{"formula": "hexagonal Nb2V3Al", "sg": "P6_3/mmc", "xc": "SG4", "theoretical bandgap [eV]": 0.00}
{"formula": "rhombohedral NpO2F2", "sg": "R-3m", "case": "2D sheet, N = 2 layers", "xc": "HSE06", "theoretical bandgap [eV]": 3.57}
{"formula": "FeAsSe", "sg": "P21/c", "case": "(100) surface, 10.7 Å film", "xc": "PBEsol", "theoretical bandgap [eV]": 0.19, "measured": "bulk FeAsSe (arsenopyrite type, P21/c): band gap = 0.6 eV (ceramic, thermal gap, from data at 600-900 K, resistivity versus temperature)"}
{"formula": "monoclinic ZnInGa", "sg": "C2/m", "case": "(001) facet, 11.9 Å thin film", "xc": "HSE06", "theoretical bandgap [eV]": 0.00}